Calculated properties

WCl5 adsorbed on a full inhibitor layer of acetic acid (bound by AcOH + OH* → C2H3O2* + H2O; 3.4 per nm²), less one molecule per cell, on amorphous SiO2 with 4.1 OH per nm² (1.45 nm² cell, gas at 10 Pa) was studied in transition-state theory on rev-vdW-DF2//r²SCAN+rVV10 (remark: not checked against measurements; one patch of a glass that a learned potential made; the slab has a lower form; with estimated vibrations), where its log10 of the equilibrium fractional coverage by the intact molecule at 400 °C, ignoring reactions equals -5.8.

Within transition-state theory on optB88-vdW//r²SCAN+rVV10, tricarbonyl(1,3-cyclohexadiene)ruthenium adsorbed on a full inhibitor layer of aniline (bound by aniline → C6H6N* + ½ H2; 1.9 per nm²) on bare Ru(0001) surface (in-plane cell area 1.57 nm², pressure of the gas 10 Pa) (remark: not checked against measurements; with estimated vibrations) is found to have a log10 of the equilibrium fractional coverage by the intact molecule at 250 °C, ignoring reactions of -5.7.

Within transition-state theory on optB88-vdW//r²SCAN+rVV10, tricarbonyl(cycloheptatriene)molybdenum adsorbed on a full inhibitor layer of acetylacetone (enol) (bound by Hacac → C5H7O2* + ½ H2; 2.7 per nm²), less one molecule per cell, on bare W(110) surface (in-plane cell area 1.48 nm², pressure of the gas 10 Pa) (remark: not checked against measurements; with estimated vibrations) is found to have a log10 of the equilibrium fractional coverage by the intact molecule at 250 °C, ignoring reactions of 0.0.

Tricarbonyl(trimethylenemethane)ruthenium adsorbed on a full inhibitor layer of acetylacetone (enol) (bound by Hacac + NH2* → C5H7O2* + NH3; 3.4 per nm²) on NH2/NH-terminated amorphous Si3N4 (4.3 NH2/nm², 4.3 NH/nm²) (in-plane cell area 1.16 nm², pressure of the gas 10 Pa) was studied in transition-state theory on ωB97M-V//r²SCAN+rVV10 (remark: not checked against measurements; one patch of a glass that a learned potential made; the slab has a lower form; with estimated vibrations), where its log10 of the equilibrium fractional coverage by the intact molecule at 250 °C, ignoring reactions equals -9.4.